Computed values

formula	case	functional	remark	result
OH-terminated SiO2(101) (α-cristobalite, single silanols, 4.9 OH nm⁻²)	etch step (*O)2SnF2 + HF(g) → (*O)SnF3···*OH (HF adding across the Sn-O back bond; once the site has reacted with 1 HF; Sn in place of the reacting Si atom; the site also has a dative bond to *OH), 1.63 nm² cell	RPBE//r2SCAN+rVV10	r2SCAN+rVV10 missed its lab check on barriers	intrinsic activation barrier (referenced to the adsorbed reactants) 0.29 eV; TS energy relative to isolated reactants 0.08 eV; activation energy of the reverse reaction 0.46 eV
Si(111) slab whose topmost Si atoms each carry one H	reaction Si-H* + BCl3 → Si-BCl2* + HCl (ligand exchange on a hydrogen-ended surface), 1.15 nm² cell	r2SCAN+rVV10	not checked against measurements	transition-state energy above the adsorbed reactants 1.57 eV; TS energy relative to isolated reactants 1.33 eV; transition-state energy relative to the adsorbed products 0.85 eV; overall barrier for reaction and desorption, taken as the largest uphill energy difference from any earlier to any later state 1.57 eV